Q: What does r2SCAN give for substitutional Pt on the Si site in β-Si3N4 (space group P63/m) (spin magnetic moments of 0 and 1 μB in charge states -2 and -3, respectively) (remark: the spin is unsure; such energies were too low in their lab check)?
A: The E_em for electron capture at q = -2 (vertical, if radiative) is 0.76 eV, the E_opt (vertical), electron photoionization to the conduction band from charge -3 is 3.07 eV, the vertical emission energy for radiative hole capture at charge state -3 is 1.92 eV and the vertical photoionisation energy for hole release from charge state -2 is 4.22 eV.

Q: What does r2SCAN + spin-orbit coupling give for La2Ni2In (space group P4/mbm) (r2SCAN lattice parameters and atomic positions)?
A: The (ρ₀λ)_a, constant mean free path is 18.6 ×10⁻¹⁶ Ω m², the c-axis ρ₀λ figure of merit in the constant-mean-free-path approximation is 13.1 ×10⁻¹⁶ Ω m² and the ρλ (constant λ, from direction-averaged σ) is 16.3 ×10⁻¹⁶ Ω m².